Calculated properties

r²SCAN gives an O atom (neighbours Ga at 1.79 Å (which has 4 O), Ga at 1.97 Å (5 O), In at 2.11 Å (6 O)) in a-InGaO (In:Ga = 1:2) (undefected host, quenched structure no. 7) (remark: not checked against measurements; a learned potential made the glass) a ΔE_B(O 1s, initial state) with respect to the pristine-film O average of -0.66 eV.

DD-RSH-CAM predicts that a substitutional phosphorus impurity at the arsenic site in cubic Al8SbAs7 in F-43m (ordered alloy, 24g site, CN = 4 (Al), mean bond 2.47 Å) has a stable dopant charge state q (the only one) of 0.00 e.

RPBE//r2SCAN+rVV10 predicts that the reaction Zn(C2H5)2(g) → ZnC2H5* + C2H5* (dissociative adsorption; ZnC2H5 goes to the Sb atom and C2H5 to the Ga atom) at two bonded surface atoms (bare Ga and bare Sb) on clean GaSb (110) (1.58 nm² surface cell) (remark: r2SCAN+rVV10 missed its lab check on barriers) has an activation barrier relative to the adsorbed state of 0.23 eV, an E_TS relative to separated reactants of 0.55 eV, a reverse activation energy of 0.76 eV and an energetic span of the reaction path (largest rise from any state to a later one) of 0.55 eV.

optB88-vdW on rev-vdW-DF2 geometries predicts that an ordered monolayer of the amine C10H6F17N (R-NH2 → RNH2*, R = 1H,1H,2H,2H-perfluorodecyl) on uncoated TiN(100) substrate (remark: this kind of calculation missed its lab check) has a SAM packing density with the lowest energy per adsorbate (2.8 vs 3.2 vs 3.74) of 3.20 molecules/nm².

rev-vdW-DF2//r2SCAN+rVV10 predicts that the reaction O-SnBr3* + H2O → O-SnBr2(OH)* + HBr (co-reactant's ligand exchange; following O-H* + SnBr4 → O-SnBr3* + HBr; the grafted Sn is bonded to one O and one OH of the surface) on hydroxylated bixbyite In2O3(111) surface with a bridging OH density of 3.4 nm⁻² (1.78 nm² surface cell) (remark: not checked against measurements) has a pre-reaction adsorption energy, negative when bound of -0.94 eV, a reaction energy after desorption of the gaseous product, relative to the separated reactants of 0.67 eV, an energy of reaction from isolated reactants to adsorbed products, before any product desorbs of 0.41 eV and an energy required to desorb the gaseous product of 0.27 eV.

RPBE//rev-vdW-DF2 gives cyclo[CH(SiI)CHCHCHCH]* decomposition to (Cp)* and SiI* over Si-terminated HfSi(210) (indexed with b < c < a) (remark: not checked against measurements) a ΔE_r (each adsorbed species calculated separately) of -0.29 eV.

DD-PBE0 on HSE06 geometries predicts that the complex formed by a substitutional silicon impurity at the hafnium site and a substitutional zirconium impurity at the hafnium site in m-hafnium dioxide (charge -1, spin 1/2, about C1 symmetry, nucleus: Si with 3 O at 1.67 to 1.70 Å, part of the defect and with the most spin) (remark: the isotropic part lacks core polarization) has a ²⁹Si Fermi contact term of -1737 MHz and a ²⁹Si dipolar hyperfine coupling T (A∥ = a_iso + 2T) of -59.7 MHz.

DD-r2SCAN gives a zirconium self-interstitial in baddeleyite (zirconium oxide) (overall spin moment 1 μB when the defect charge is +3, 0 μB when it is +2) (remark: the host also self-traps holes; such values missed their lab check) a luminescence band width at 0 K for capture of a hole by the defect with charge +2 of 0.48 eV.

r2SCAN on HSE06 geometries gives a substitutional cobalt impurity at the lanthanum site in hexagonal lanthanum(III) oxide in P-3m1 (charge +1, spin 5/2, about C3v symmetry, nucleus: Co with 4 O at 1.79 to 1.84 Å, part of the defect and with the most spin) (remark: transition-metal guests' couplings missed their lab check; the orbital term is left out, and may be large; in a test radical the isotropic part was over 25% off the all-electron value) an isotropic hyperfine coupling constant of ⁵⁹Co of -111 MHz and an axial hyperfine interaction constant b for Co-59 (A∥ = a + 2b) of -2.62 MHz.

r2SCAN+rVV10 gives the reaction 1/2 Cl2(g) → Cl(surface) on Cl/Ta(110) with 9.8 Cl atoms nm⁻² adsorbed on the originally clean surface (0.92 nm² surface cell) (remark: this method missed its lab check) a mean energy change of the reaction on going from zero to this coverage of -3.40 eV and a coverage-averaged reaction energy, 6.5 nm⁻² → this coverage of -2.91 eV.

r2SCAN ΔSCF on r2SCAN+rVV10 geometries predicts that a surface Cu atom (bonded to 9 Cu, and to N of the adsorbate; 0.3 Å above the adsorbate-free surface's top heavy atom; one of 3 alike) beside intact adsorbed Mo(NtBu)2(NMe2)2 on bare Cu(111) (coverage 0.67 per nm²) (remark: its lab check passed, but had no case like this) has a Cu 2p3/2 BE (vs. E_F, one-point calibration to experiment) of 932.68 eV, a XPS chemical shift of Cu 2p3/2 from the substrate component of -0.12 eV, a Cu 2p3/2 XPS shift due to initial-state effects, measured from the substrate's own peak of 0.04 eV and a ΔBE_final(Cu 2p3/2) vs. substrate peak of -0.16 eV.

DD-PBE0 on HSE06 geometries gives the bismuth–vacancy pair in elemental silicon (charge -1, spin 1, about C3v symmetry, nucleus: Si with 3 Si at 2.34 Å and 1 Bi at 2.71 Å, 4.51 Å from the atom with the most spin, mean of 3 alike) a spin density integrated over the atom's Voronoi cell of 0.050 electrons.

RPBE on rescaled PBEsol geometries predicts that the (4 3 -1) surface of WSi2 (C11b structure, unreconstructed, vicinal to (110), third lowest-energy edge termination in PBEsol at midway chemical potentials, whose least coordinated atom is W with 5 neighbours, with 1 fewer Si atom per period than the crystal and its terraces would have) (remark: not checked against measurements) has a WF of 4.0 eV.

LDA predicts that tetragonal (P42/nmc) ZrO2:Al with Al at a cation-site fraction of 12.5% and compensating V_O at an O-site fraction of 3.12% (lattice-matched to the polar phase's (111) plane under -2% biaxial strain, own minimum-energy orientation, cation disorder from a single Zr28Al4O62 SQS) (remark: not checked against measurements; the tetragonal cell is distorted, and is tetragonal only on average) has a shortest edge length of the pseudo-cubic unit cell of 4.992 Å, a middle pseudocubic lattice parameter of 5.027 Å and a longest pseudocubic lattice parameter of 5.086 Å.

PBEsol ΔSCF on r2SCAN+rVV10 geometries predicts that an O atom (in C9H21O3Ti; bonded to C and Ti; accepting an H bond from O; one of 3 alike) of the adsorbed product of the step O-H* + Ti(OiPr)4 → O-Ti(OiPr)3* + iPrOH on hydroxylated anatase TiO2(001) surface (4.7 terminal OH/nm²) (surface coverage 0.78 nm⁻²) (remark: not checked against measurements; the real surface's full reconstruction is left out; the product may have lower forms) has an O 1s BE shift vs. O bound to C and Ti in TTIP vapor of -0.10 eV.

HSE gives the complex formed by a substitutional carbon impurity at the nitrogen site and a substitutional yttrium impurity at the aluminum site in aluminium nitride (most favourable atomic arrangement for each defect charge) (remark: a doubtful electronic state; not checked against measurements) a ΔE_f (q = +3, E_F = E_VBM) at a hydrostatic volume change ΔV/V_0 = -1.5% of 372 meV, a ΔE_f (q = +3, E_F = E_VBM) at a hydrostatic volume change ΔV/V_0 = +1.5% of -371 meV, a change in defect formation energy at -2% biaxial strain in the (001) plane for charge state +3, with the Fermi level at the VBM of 442 meV, a change in defect formation energy at +2% biaxial strain in the (001) plane for charge state +3, with the Fermi level at the VBM of -506 meV, a formation energy at -1% strain under [100] uniaxial stress relative to the unstrained crystal, charge state +3, energetically most favourable orientation, Fermi level at the valence band maximum of 14 meV and a formation energy at +1% strain under [100] uniaxial stress relative to the unstrained crystal, charge state +3, energetically most favourable orientation, Fermi level at the valence band maximum of -123 meV.